Calculated properties

| crystal | space group | system | theory | remark | result |
|---|---|---|---|---|---|
| AlZnZr$_{2}$ (010) | Amm2 | 5.0 Å film | HSE12s | - | electronic density of states near the Fermi level (within about 0.2 eV) 0.914 states/eV per atom |
| CuNi$_{2}$Ti (001) | Pmmn | 4.4 Å film | DFT-r2SCAN | - | electronic density of states near the Fermi level (within about 0.2 eV) 0.782 states/eV per atom |
| BaPt2Zn4 | - | (100) film, about 8 Å thick (on the ordered crystal's own axes) | DFT-r2SCAN | - | electronic density of states near the Fermi level (within about 0.2 eV) 0.336 states/eV per atom |
| Cu$_{5}$AgNi$_{2}$ (110) | Pmm2 | 8.3 Å film | r2SCAN+rVV10 | - | electronic density of states near the Fermi level (within about 0.2 eV) 0.542 states/eV per atom |
| RhNb | - | (001)-oriented film, about 11 Å thick, with Zr for the outermost Nb | DFT-PBEsol | - | electronic density of states near the Fermi level (within about 0.2 eV) 0.859 states/eV per atom |
| Zn$_{4}$Th (100) | I4/mmm | 8.4 Å film | HSEsol | - | electronic density of states near the Fermi level (within about 0.2 eV) 0.659 states/eV per atom |
| TiVGe | I4/mmm | (001) surface, 13.8 Å film | DFT (LDA) | - | electronic density of states near the Fermi level (within about 0.2 eV) 0.835 states/eV per atom |
| PtPd$_{2}$Ge$_{2}$ (100) | Cmc2$_{1}$ | 5.7 Å film | HSEsol | doubtful | electronic density of states near the Fermi level (within about 0.2 eV) 0.393 states/eV per atom |
| Pd$_{2}$Te | I4/mmm | - | DFT-PBEsol | - | electronic density of states near the Fermi level (within about 0.2 eV) 0.465 states/eV per atom; Fermi-surface average of v$_{F}$ 7.771 10⁵ m/s |
| Y5Pd4In | P4/mmm | - | rMS-RPBEl | - | electronic density of states near the Fermi level (within about 0.2 eV) 0.553 states/eV per atom |
| GaCuLa (10$\bar{1}$0) | P$\bar{6}$2m | 6.1 Å film | BEEF-vdW | - | electronic density of states near the Fermi level (within about 0.2 eV) 0.890 states/eV per atom |
| AlCoFe$_{4}$ (110) | P4/mmm | 7.9 Å film | DFT-r2SCAN | - | electronic density of states near the Fermi level (within about 0.2 eV) 0.583 states/eV per atom; DOS spin polarization near E$_{F}$ -47.55 %; largest local spin magnetic moment μ$_{spin}$ 2.994 Bohr magnetons |